DFT results

Crystal; Case; Functional; Remark; Result
additional H atom in a-Ru70Ta30; avg. across cells; DFT (r2SCAN); "this method missed its lab check on diffusion barriers; a learned potential made the glass"; "zero-point vibrational energy correction to the dissolution energy at the most favourable site, with respect to H2 gas 0.01 eV; ΔE_ZPE for the activation energy of permeation from H2(g) 0.03 eV; zero-point correction to the activation energy of diffusion 0.02 eV"
additional F atom in a-Ta75Si25; avg. across cells; DFT (r2SCAN); "not checked against measurements; a most stable site has a host atom moved to another place, and a lower one may have been missed; a learned potential made the glass"; "zero-point vibrational energy correction to the dissolution energy at the most favourable site, with respect to F2 gas 0.04 eV; zero-point correction to the activation energy of diffusion -0.02 eV"